DFT results

Q: What does PBEsol give for hexagonal Ge1 La2 Ni2 P1 in P-6m2, No. 187?
A: The lowest optical phonon at the zone centre (negative if imaginary) is 83.97 cm⁻¹, the resistivity from phonons at 300 K (in the basal plane) is 38.81 μΩ cm, the resistivity from phonons at 300 K (along c) is 419.4 μΩ cm, the electron-phonon coupling constant λ is 0.422 and the electrons' mean free path at 300 K is 5.174 nm.

Q: What does vdW-DF give for CaPtGaAl2 in I4mm?
A: The density of states within about 0.2 eV of the Fermi level is 0.419 states/eV per atom.

Task: estimate the r2SCAN result for Ir3Zn in Pmmm.
Answer: phonon-limited resistivity at 300 K 15 μΩ cm

Q: What does WC give for trigonal Cl1 F2 Li3 in P-3m1, No. 164?
A: The volume is 11 Å³/atom.

Q: What does PET-OMat-S (machine-learned potential) give for InAlB2P4 in Pmm2 (at 10 GPa)?
A: The lowest optical phonon at the zone centre (negative if imaginary) is 68.72 cm⁻¹.

Task: estimate the SevenNet-l3i5+D3(BJ) (machine-learned potential) result for monoclinic Mo2 S1 Se2 Te1 in Pm, No. 6 (+1% (001) biaxial strain).
Answer: energy relative to the unstrained cell 2.272 meV/atom and mean in-plane stress, positive in tension 1.761 GPa

Q: What does vdW-DF3-opt2 give for orthorhombic Al3 Cu2 Hf1 Ni1 Y2 in Amm2, No. 38?
A: The volume is 18 Å³/atom.

Q: What does HSE06 give for tetragonal Al1 Hg3 La1 in I4mm, No. 107 (+1% biaxial strain in (001), no Poisson relaxation) (remark: without LO-TO splitting)?
A: The top optical phonon is 289 cm-1.